- MoAs (P63/mmc), neutral Mo vacancy (site 2 of 2), 32-atom cell: LDA density of states within about 0.4 eV of the Fermi level 0.500 states/eV per atom